First-principles data

| Crystal | Case | Method | Remark | Result |
|---|---|---|---|---|
| amorphous SiO2 with 4.1 OH/nm² | reaction Ru(tmm)(CO)3 → Ru(tmm)(CO)2* + CO (Ru(tmm)(CO)3 = tricarbonyl(trimethylenemethane)ruthenium) at a full inhibitor layer of trimethoxy(phenyl)silane (bound by SiPh(OMe)3 + H* → SiC8H11O2* + CH4O; 2.1 per nm²), 1.45 nm² supercell | r2SCAN+rVV10 | one patch of a glass that a learned potential made; the slab has a lower form | TS bond length of the reacting Ru–O pair 2.71 Å; TS bond length of the reacting Ru–C pair 2.94 Å |
| clean Ru(0001) | reaction RuO4 → RuO3* + O* at a full inhibitor layer of butylphosphonic acid (bound by BuPO3H2 → PC4H10O3* + ½ H2; 5.7 per nm²), less one molecule per cell,, 1.57 nm² supercell | r2SCAN+rVV10 | other bonds change too; the reference layer relaxed to a lower form | transition-state Ru-O distance of the reacting pairs, shorter of the two 1.94 Å; max of the two reacting Ru-O distances at the TS 2.17 Å; reacting Ru···Ru separation at the saddle point 2.63 Å |